First-principles data

| Compound | Space group | System | Method | Remark | Result |
|---|---|---|---|---|---|
| zinc-blende gallium arsenide | F-43m, cubic | complex of a sulfur substitutional on arsenic and an arsenic antisite on the gallium site, in its lowest form at each charge | DFT-r2SCAN | - | relaxation volume (charge +1, Fermi level at the valence band top) 5.9 Å³; relaxation volume (charge +1, Fermi level at the conduction band bottom) 23.7 Å³; slope of the formation energy with tensile biaxial strain in the (001) plane (charge +1, Fermi level at the valence band top) -31 meV/%; slope of the formation energy with tensile strain under uniaxial stress along [110] (charge +1, Fermi level at the valence band top, minimum over orientations) -66 meV/%; slope of the formation energy with tensile strain under uniaxial stress along [110] (charge +1, Fermi level at the valence band top, maximum over orientations) 36 meV/% |
| monoclinic HfO2 | P21/c | Nb on Hf's site next to interstitial N, in its lowest form at each charge | DFT-r2SCAN | the pair may not be bound; not checked against measurements | relaxation volume (charge +3, Fermi level at the valence band top) 0.9 Å³; relaxation volume (charge +3, Fermi level at the conduction band bottom) 3.5 Å³ |
| 3C-silicon carbide | F-43m, cubic | complex of the silicon vacancy and a sulfur substitutional on silicon, in the lowest form on its migration path | DFT-HSE06 | not checked against measurements | relaxation volume (charge 0) -2.3 Å³ |
| wurtzite aluminum nitride | - | complex of a germanium substitutional on aluminum and a calcium substitutional on aluminum, in its lowest form at each charge | DD-r2SCAN | not checked against measurements | relaxation volume (charge +1, Fermi level at the valence band top) 12.4 Å³; relaxation volume (charge +1, Fermi level at the conduction band bottom) 19.4 Å³; slope of the formation energy with tensile biaxial strain in the (001) plane (charge +1, Fermi level at the valence band top) -182 meV/%; slope of the formation energy with tensile strain under uniaxial stress along [100] (charge +1, Fermi level at the valence band top, minimum over orientations) -77 meV/%; slope of the formation energy with tensile strain under uniaxial stress along [100] (charge +1, Fermi level at the valence band top, maximum over orientations) -57 meV/% |